crystal & space group & case & functional & electron affinity [eV] \\
\hline
Ba3S4I2 & C2/c & (110)-oriented surface, top layer I, then S, from the bulk band edges & r2SCAN+rVV10 & 3.04 \\
Li2KBO3 & Pnma & (100)-oriented surface, top layer K, then O, from the bulk band edges & hybrid DFT (HSE06) & -0.55 \\
GaInCu2Se4 & I-4 & (101)-oriented surface, top layer Se, then In, Se and Ga, from the bulk band edges & DFT (r2SCAN) & 4.79 \\
baylissite (K2Mg(CO3)2·4H2O) & - & (10-1)-oriented surface, top layer H, then H, O2H2, O and KC, from the bulk band edges & hybrid DFT (HSE06) & -0.28 \\
CaTe2O5 & P21/c & (010)-oriented surface, top layer O (out of TeO), then Ca, Te, Te (out of TeO) and O, from the bulk band edges & DFT (r2SCAN) & 2.27 \\
Al2BaSi3O4N4 & Cmc21 & (130)-oriented surface, top layer AlON2, then Si, from the bulk band edges & DFT (r2SCAN) & 1.97 \\
CdMgTe2 & Pmn21 & (010)-oriented surface, top layer CdTe, then CdTe, from the bulk band edges & hybrid DFT (HSE06) & 3.64 \\
CdCu2GeTe2Se2 & C2 & (11-1)-oriented surface, top layer CdTeSe, then Ge, from the bulk band edges & hybrid DFT (HSE06) & 4.82 \\
TaBi3O7 & C2221 & (001)-oriented surface, top layer Bi2O3, then O, from the bulk band edges & hybrid DFT (HSE06) & 1.80 \\
In2GeSe & I-42d & (101)-oriented surface, top layer half a plane of In, then Ge, from the bulk band edges & r2SCAN+rVV10 & 4.55 \\
AuCuSe4 & P21/m & (10-1)-oriented surface, top layer Se, then 2 Se, from the bulk band edges & hybrid DFT (HSE06) & 5.01 \\
In2Sr5P6 & Pbam & (110)-oriented surface, top layer half a plane of Sr, then In, from the bulk band edges & r2SCAN+rVV10 & 2.51 \\
wurtz-stannite HgCu2SiS4 & - & (110)-oriented surface, top layer HgS, then CuS, from the bulk band edges & DFT (r2SCAN) & 4.25 \\
BaGa2Sb2 & Pnma & (100) surface, ending in Ga over Ba, from the bulk band edges & r2SCAN+rVV10 & 3.30 \\
MnBa2TeO6 & Fm-3m & (111)-oriented surface, top layer half a plane of Mn, then BaO3, from the bulk band edges & r2SCAN+U & 1.86 \\
SnZnMgF6 & P312 & (10-10)-oriented surface, top layer half a plane of SnF2, then Mg, from the bulk band edges & hybrid DFT (HSE06) & 1.87 \\